At the HSE level, the (110) surface of Sr2MgSn in Fm-3m (11.3 Å film) shows a computed VBM–CBM gap of 0.0 eV.
According to r2SCAN+rVV10+SOC, a V<sub>La</sub><sup>0</sup> center in Ge<sub>2</sub>LaLi in No. 62 (32-atom cell, chemical potentials of the pure elements) (remark: doubtful: it includes the strain energy of another functional's geometry) has a formation energy E<sub>f</sub> of 3.9 eV.
According to r²SCAN, an O<sub>N</sub> center (site 1 of 2) in Hf<sub>4</sub>N<sub>3</sub>Si in No. 194 (1 in every 18 substituted) has a cell parameter a of 3.210 Å, a unit-cell parameter c of 23.68 Å, a mean dopant-site bond length (CN = 6) of 2.369 Å and a change in average atomic volume of 0.260 %.
At the HSE level, the (10-10) surface of Ti2GaN in P63/mmc (5.2 Å film) shows a density of states N(E) averaged over approximately E<sub>F</sub> ± 0.2 eV of 0.421 states/eV per atom.
At the rVV10 level, Br substituting for Te in Y10In3Te3 in P-62m (1 in 6) (remark: doubtful: it includes the strain energy of another functional's geometry) shows an energy of substitution of 0.6 eV.
At the HSE level, a (0 1 0) slab of Ba<sub>6</sub>F<sub>2</sub>NO<sub>3</sub> in No. 12 (11.7 Å thin film) (remark: doubtful: it includes the strain energy of another functional's geometry) shows a surface energy σ of 0.3 J/m^2.
According to GGA-PBEsol, Ga<sub>5</sub>Mg in No. 12 has a θ<sub>D</sub> from the mean sound velocity of 152.6 K.
At the GGA-PBEsol level, a (11-20) slab of Cd<sub>3</sub>S<sub>2</sub>Te<sub>2</sub>Zn in No. 156 (4.3 Å thin film) shows an ionization potential (IP) of 5.8 eV.
At the MS-PBEl level, FeRh<sub>2</sub>S<sub>4</sub> in No. 141 shows a density of states N(E) averaged over approximately E<sub>F</sub> ± 0.4 eV of 0.596 states/eV per atom.
At the OFR2 level, a (0 1 0) slab of CaSr<sub>5</sub>Zn<sub>6</sub> in No. 65 (8.0 Å thin film) shows a vacuum work function of 2.7 eV.
According to PET-OMat-S (machine-learned potential), a (1 1 0) slab of Co<sub>4</sub>CuSc<sub>5</sub> in No. 123 (8.7 Å thin film) has a surface energy σ of 1.4 J/m^2.
According to MACE-MPA-0 (machine-learned potential), a W<sub>Mo</sub> center in Co<sub>6</sub>MoNb in No. 25 (1 in every 4 substituted) has an energy of substitution of 0.0 eV.
At the HISS level, the (110) surface of YRhGe in Pnma (7.2 Å film) shows a density of states N(E) averaged over approximately E<sub>F</sub> ± 0.2 eV of 0.365 states/eV per atom.
According to r²SCAN, a V<sub>Co</sub><sup>0</sup> center (site 2 of 2) in Co<sub>6</sub>IrNi in No. 187 (24-atom cell, chemical potentials of the pure elements) has a formation energy E<sub>f</sub> of 1.9 eV.
At the r²SCAN level, Ca3ScNBi2 in Immm shows a density of states N(E) averaged over approximately E<sub>F</sub> ± 0.4 eV of 0.052 states/eV per atom.
At the PBEsol+DMFT level, NTi<sub>3</sub>Zn in No. 166 shows a largest local d moment surviving at long times in the paramagnet of 0.171 Bohr magnetons, a maximum equal-time d-shell moment of 1.633 Bohr magnetons and a ratio of the quasiparticle effective mass to the band mass of 1.295.